Calculated properties

- TiCoIr6 in P4/mmm: r2SCAN net magnetic moment 0.00 μB per atom
- BaFeCd₂H₈ in P-3m1, Mössbauer hyperfine parameters of 57Fe: r2SCAN isomer shift against α-iron (Fe) 0.06 mm/s, quadrupole splitting (Fe) -0.27 mm/s, field gradient Vzz (Fe) -1.62 ×10²¹ V/m², field gradient's asymmetry (Fe) 0.00
- Pd6Au5In in Immm: r2SCAN reflectance (450 nm) 54 %, reflectance (550 nm) 60 %, reflectance (633 nm) 63 %, reflectance (650 nm) 63 %
- InAlSeS2 in Cmc21: r2SCAN + SOC valence spin splitting 2 meV, conduction spin splitting 0.00 meV
- LiMnP₂S₆ in C2/c: r2SCAN+rVV10 electron mass within layers 11 m_e, electron density of states mass 8.8 m_e, effective density of conduction states at 300 K 6.5e+20 per cm³, distance to the next conduction band of its spin 0.01 eV, hole mass 6.5 m_e, hole mass within layers 6.1 m_e
- CsKPuF6 in P-31c: r2SCAN shifted to the HSE06 gap onset of direct absorption at 1 per μm 6.96 eV, computed onset above band gap 2.96 eV, onset of direct absorption at 10 per μm 7.69 eV, direct absorption at 589 nm 0.00 per μm, efficiency of an ideal solar cell 0.5 μm thick by direct absorption 0.0 %
- CaCN2 in R-3m: r2SCAN shifted to the HSE06 gap onset of direct absorption at 1 per μm 5.64 eV, computed onset above band gap 0.83 eV, onset of direct absorption at 10 per μm 5.85 eV, direct absorption at 589 nm 0.00 per μm, efficiency of an ideal solar cell 0.5 μm thick by direct absorption 0.0 %
- Ag₇TaS₆ in Pc: r2SCAN energy above hull 8 meV/atom, cohesive energy 3.64 eV/atom, density 6.26 g/cm³, formation energy with spin-orbit coupling -0.372 eV/atom
- Ca₂VO₃ in P-3m1: r2SCAN+U quadrupole coupling size (V) 1.29 MHz, highest NQR line (V) 0.276 MHz
- Sr2LaYS4 in P2/m: r2SCAN+rVV10 colour CIELAB (L*) 38, colour CIELAB (a*) 10, colour CIELAB (b*) 13, colour CIELAB (C*) 16
- V₂Ni₆Pd in C2/m: r2SCAN volume 11.3 Å³ per atom
- C₁₆H₁₂O in P-1: r2SCAN+rVV10 electron mass (at 11° from a) 0.97 m_e, electron mass (at 3° from [01−1]) 3.1 m_e, electron mass (at 10° from [1−1−1]) 5.3 m_e
- RbIn₂CrF₆ in Pnnm: r2SCAN+U effective density of valence states at 300 K 1.9e+20 per cm³, distance to the next valence band of its spin 0.00 eV, distance to the valence top of the other spin 0.15 eV
- GaCrTiO₆ in P4₂nm: r2SCAN+U net magnetic moment 0.11 μB per atom
- CaY₃Zn₄ in P4/mmm: r2SCAN field gradient Vzz (Ca) 0.10 ×10²¹ V/m², field gradient's asymmetry (Ca) 0.00, quadrupole coupling size (Ca) 0.101 MHz, highest NQR line (Ca) 0.022 MHz, field gradient Vzz (Zn) -0.82 ×10²¹ V/m², field gradient's asymmetry (Zn) 0.97
- Cs₃VS₄ in Pnma: r2SCAN+rVV10 shifted to the HSE06 gap refractive index at 589 nm (along a) 2.26, refractive index at 589 nm (along b) 2.28, refractive index at 589 nm (along c) 2.26
- VWSe₄ in P-6m2: r2SCAN+rVV10 computed band gap 0.00 eV
- ScGa₃N₄ in Cm: r2SCAN gap slope with pressure 35.2 meV/GPa, computed gap slope with log volume -6.25 eV, computed least direct gap slope with log volume -6.84 eV, hydrostatic bulk modulus 178 GPa
- Rh₇In in Fm-3m: r2SCAN volume 14.3 Å³ per atom
- Y₃Sc₄S₈ in C2/m: r2SCAN states at the Fermi level 0.39 per eV per atom
- LaPtIn₄ in Cmcm: r2SCAN plasma frequency 4.32 eV, rms Fermi velocity 7.31 ×10⁵ m/s, resistivity times mean free path 20.5 ×10⁻¹⁶ Ω m², lowest plasma frequency 3.41 eV, highest plasma frequency 4.83 eV, resistivity times mean free path along best axis 17.2 ×10⁻¹⁶ Ω m²
- Tl₄ScCl₇ in C2/m: r2SCAN+rVV10 energy above hull 53 meV/atom, cohesive energy 3.53 eV/atom, density 5.23 g/cm³, formation energy with spin-orbit coupling -1.573 eV/atom
- CuScSn₂S₅ in Cmc2₁: r2SCAN energy above hull 81 meV/atom, cohesive energy 4.11 eV/atom, density 4.18 g/cm³, formation energy with spin-orbit coupling -0.862 eV/atom
- Chevrel-phase SrMo₆S₈: HSE06 computed band gap 0.27 eV